Pd3Tl in Pm-3m, No. 221, interstitial hydrogen; r2SCAN; binding energy (BE) of one additional H atom 0.47 eV; volume occupied by a single inserted H atom 1.9 Å3; change in total magnetic moment of the cell on adding one H atom 0.00 μ_B
Co24Pt5 in I-43m, No. 217, interstitial hydrogen; r2SCAN; binding energy (BE) of one additional H atom -0.23 eV; volume occupied by a single inserted H atom 1.7 Å3; change in total magnetic moment of the cell on adding one H atom -0.31 μ_B; decrease in total magnetic moment on adding one H atom 0.31 μ_B
NbGeSb in P4/nmm, No. 129, interstitial hydrogen; LDA; binding energy (BE) of one additional H atom -0.83 eV; volume occupied by a single inserted H atom 3.8 Å3; change in total magnetic moment of the cell on adding one H atom 0.00 μ_B
Mg2PdAg in P4/mmm, interstitial H; r2SCAN; binding energy (BE) of one additional H atom -0.11 eV; volume occupied by a single inserted H atom 3.9 Å3; change in total magnetic moment of the cell on adding one H atom 0.00 μ_B
HfPd9Sn2 in P4/mmm, No. 123, interstitial hydrogen; r2SCAN; binding energy (BE) of one additional H atom 0.03 eV; volume occupied by a single inserted H atom 1.9 Å3; change in total magnetic moment of the cell on adding one H atom 0.00 μ_B
V12Al3C8 in P63/mcm, interstitial H; r2SCAN; binding energy (BE) of one additional H atom 0.26 eV; volume occupied by a single inserted H atom 0.1 Å3; change in total magnetic moment of the cell on adding one H atom 0.00 μ_B
V2GaC MAX phase, interstitial hydrogen; r2SCAN; binding energy (BE) of one additional H atom -0.54 eV; volume occupied by a single inserted H atom 1.3 Å3; change in total magnetic moment of the cell on adding one H atom 0.00 μ_B
TaNb4C4 in I4/m, No. 87, interstitial hydrogen; r2SCAN; binding energy (BE) of one additional H atom 0.33 eV; volume occupied by a single inserted H atom -0.2 Å3; change in total magnetic moment of the cell on adding one H atom 0.00 μ_B
Co9Ge4B2 in I-42m, No. 121, interstitial hydrogen; r2SCAN; binding energy (BE) of one additional H atom -0.10 eV; volume occupied by a single inserted H atom 2.8 Å3; change in total magnetic moment of the cell on adding one H atom 0.20 μ_B; decrease in total magnetic moment on adding one H atom -0.20 μ_B
L12 Pd3Sn, interstitial hydrogen; r2SCAN; binding energy (BE) of one additional H atom 0.17 eV; volume occupied by a single inserted H atom 2.5 Å3; change in total magnetic moment of the cell on adding one H atom 0.00 μ_B
Pt2Te in P63/mmc, interstitial H; r2SCAN; binding energy (BE) of one additional H atom -0.22 eV; volume occupied by a single inserted H atom 5.0 Å3; change in total magnetic moment of the cell on adding one H atom 0.00 μ_B
Ti2V2C3 in C2/m, No. 12, interstitial hydrogen; r2SCAN; binding energy (BE) of one additional H atom 0.49 eV; volume occupied by a single inserted H atom 0.1 Å3; change in total magnetic moment of the cell on adding one H atom 0.00 μ_B
PtS-type PtO, interstitial hydrogen; r2SCAN; binding energy (BE) of one additional H atom -0.28 eV; volume occupied by a single inserted H atom 4.9 Å3; change in total magnetic moment of the cell on adding one H atom 0.00 μ_B
Hg4BeSe5 in I-4, interstitial H; r2SCAN+rVV10 (remark: may include the filling of a band); binding energy (BE) of one additional H atom -1.06 eV
LiCoGa5 in P4/mmm, No. 123, interstitial hydrogen; r2SCAN; binding energy (BE) of one additional H atom -0.51 eV; volume occupied by a single inserted H atom 3.9 Å3; change in total magnetic moment of the cell on adding one H atom 0.00 μ_B
Cu7Zn4Ge in P-1, No. 2, interstitial hydrogen; r2SCAN; binding energy (BE) of one additional H atom -0.70 eV; volume occupied by a single inserted H atom 4.3 Å3; change in total magnetic moment of the cell on adding one H atom 0.00 μ_B
HfZr5N5 in C2/m, No. 12, interstitial hydrogen; r2SCAN (remark: in a cell of 22 atoms); binding energy (BE) of one additional H atom 0.62 eV; volume occupied by a single inserted H atom -0.4 Å3
Sc4As3Te in Cmmm, No. 65, interstitial hydrogen; r2SCAN; binding energy (BE) of one additional H atom -0.74 eV; volume occupied by a single inserted H atom 3.8 Å3; change in total magnetic moment of the cell on adding one H atom 0.00 μ_B
CrB-type ZrSi, interstitial hydrogen; r2SCAN; binding energy (BE) of one additional H atom -0.13 eV; volume occupied by a single inserted H atom 1.0 Å3; change in total magnetic moment of the cell on adding one H atom 0.00 μ_B
Nb3AlC2 in P6_3/mmc, No. 194, interstitial hydrogen; r2SCAN; binding energy (BE) of one additional H atom -0.25 eV; volume occupied by a single inserted H atom 0.3 Å3; change in total magnetic moment of the cell on adding one H atom 0.00 μ_B